Simulation summary

| crystal | space group | case | theory | result |
|---|---|---|---|---|
| Ag3CoCu2 | P4mm, No. 99 | at 4.5 GPa | PET-OMat-S (machine-learned potential) | cell volume per atom 14.1 Å^3/atom |
| CdHgTe4Zn2 | Cm, No. 8 | +1% uniaxial strain along [010] | GGA-PBE | a 16.73 angstrom; length of lattice vector b 4.561 angstrom; unit-cell edge length c 7.814 angstrom; density ρ 5.993 g cm⁻³; average distance from each atom to its closest neighbor 2.732 angstrom; minimum first-shell distance around Cd 2.846 angstrom |
| Au3Ca | I4/mmm, No. 139 | - | PET-MAD-S 1.6 (machine-learned potential) | heat of formation -0.57 eV/atom |
| S3SeSn2 | P3m1, No. 156 | +3% biaxial strain in the (11-20) plane, other dimensions held | PBE+D3(BJ) | average distance from each atom to its closest neighbor 2.617 angstrom; minimum first-shell distance around Se 2.698 angstrom; longest Se–neighbour distance in the first coordination sphere 2.727 angstrom |
| Ge2NbSi2Ti | C2, No. 5 | - | revPBE | D(E) averaged from about 0.2 eV below to about 0.2 eV above E_F 0.293 states/eV per atom |
| GeO8SiSn2 | Pm, No. 6 | - | DFT-LDA | hole conductivity effective mass (directional harmonic mean) 1.521 m₀ |
| talmessite (As2Ca2H4MgO10) | - | - | DFT-LDA | electron effective mass 0.46 m₀ |
| P4STi2 | P-6m2, No. 187 | - | GGA-PBEsol | cell volume per atom 21.1 Å^3/atom |